[HSE06 on r2SCAN+rVV10 geometries] rock salt GaN with compensating vacancies on 4.17% of the cation sites and compensating vacancies on 4.17% of the N sites, stress-free, Ga46N46 cell (remark: not checked against measurements): ΔE_VBM with respect to the wurtzite phase (aligned at anion sites) = -0.59 eV, ΔEc relative to wurtzite (anion-aligned) = 0.01 eV
[HSE06 on r2SCAN+rVV10 geometries] Gd-doped zinc-blende Al0.83Sc0.17N (12.5% of cations replaced), stress-free, one quasi-random Al34Sc8Gd6N48 cell (remark: not checked against measurements; 4f levels left out): ΔE_VBM with respect to the wurtzite phase (aligned at anion sites) = -0.07 eV, ΔEc relative to wurtzite (anion-aligned) = -0.47 eV
[HSE06 on r2SCAN+rVV10 geometries] layered hexagonal GaN co-doped with 25 cat% Zn and 25 cat% Zr, held flat, stress-free, one quasi-random Ga24Zn12Zr12N48 cell (remark: not checked against measurements): ΔE_VBM with respect to the wurtzite phase (aligned at anion sites) = 0.41 eV, ΔEc relative to wurtzite (anion-aligned) = -0.03 eV
[HSE06 on r2SCAN+rVV10 geometries] Yb-doped zinc-blende GaN (25% of cations replaced), stress-free, one quasi-random Ga36Yb12N48 cell (remark: not checked against measurements; 4f levels left out): ΔE_VBM with respect to the wurtzite phase (aligned at anion sites) = -0.11 eV, ΔEc relative to wurtzite (anion-aligned) = -0.17 eV